tetragonal UNI [P4/nmm], isolated sheet, 2 layers by r2SCAN+D3(BJ) (remark: doubtful) => work function 4.4 eV
inverse Heusler Fe₂CoAl(110) surface, 8.0 Å film by DFT (PBEsol) => work function 4.9 eV
PdAu2Al6 [Immm], (001) surface, 12.6 Å film by DFT (PBEsol) => work function 4.6 eV
orthorhombic V₁₁Cr(010) surface [Cmmm], 18.8 Å film by r2SCAN meta-GGA => work function 4.9 eV
V2Al3 [P4132], (001) surface, 10.0 Å film by r2SCAN meta-GGA => work function 4.2 eV
La2Cu2Ga [P4/mbm], (101) surface, 3.5 Å film by DFT (PBEsol) => work function 2.7 eV
Y3Pt2Ni [P4/mmm], (101) surface, 13.0 Å film by r2SCAN+rVV10 => work function 3.7 eV
orthorhombic GdRu₂B₂(001) surface [Fddd], 4.9 Å film by PBEsol+U+SOC => work function 3.4 eV
Nb3Rh [Fm-3m], (110) surface, 6.8 Å film by HISS+SOC => work function 4.6 eV
ordered Ba₀.₇₅Ca₀.₂₅, thin (110)-oriented layer, about 14 Å thick by r2SCAN meta-GGA => work function 2.5 eV
orthorhombic ScRh₆Ga₅(010) surface [Cmmm], 12.8 Å film by MS0 => work function 4.9 eV
trigonal Ti₃TaGa₂C₂(11-20) surface [P3m1], 4.6 Å film by DFT (PBEsol) => work function 3.8 eV